First-principles data

Formula, Case, Theory, Work function φ [eV]
CrP2, "thin film exposing the (100) face, thickness ≈ 7 Å", GGA-PBEsol, 4.69